First-principles data

With GLLB-SC, we obtain for HgCd2S3 in I-4m2 a calculated E_gap of 1.42 eV.

With PBE0+SOC, we obtain for InAl2As2Sb in Cm an average volume per atom of 26.6 A^3/atom.

With OFR2, we obtain for tetragonal zirconium oxysulfide a calculated smallest direct gap of 0.916 eV.

With PBEsol+U, we obtain for Pb2HfTiO6 in Cm a mean high-frequency relative permittivity of 6.538 and a directionally averaged long-wavelength refractive index of 2.557.

Calculations on Li7Sb in P-6m2 (on the lattice of Mg7Sb) with DFT-LDA yield a calculated E_gap of 0.00 eV.

With DFT (r2SCAN), we obtain for Sc3HfZr2Ni6 in C2/m (-1% biaxial strain in the (001) plane) an average volume per atom of 15.8 A^3/atom.

With DFT (PBEsol), we obtain for Rh2CuGe in Fm-3m a lowest q = 0 optical phonon frequency ν_opt (minus sign if imaginary) of 175.6 cm^-1.

Calculations on InAl3AsSb3 in R3m with DFT (r2SCAN) yield a m_h* (harmonic average over directions) of 0.189 mₑ.

Calculations on phosphonium bromide (PH4Br) in P4/nmm with DD-r²SCANH yield a calculated smallest direct gap of 6.665 eV.

With hybrid DFT (HSE06), we obtain for Ge4TeSeS4 in P1 (remark: doubtful: it relaxed to a cell whose proportions differ from the given one's by over 8%) a bulk modulus B_0 of 8 GPa.

With DD-RSH-CAM+SOC, we obtain for ordered Ba0.75Ca0.25Te in Cmmm a calculated E_gap of 2.35 eV.

Calculations on PbCd4Se5 in Imm2 with PBEsol+D3(BJ) (remark: doubtful: it includes the strain energy of another functional's geometry) yield an E_form of -0.39 eV/atom.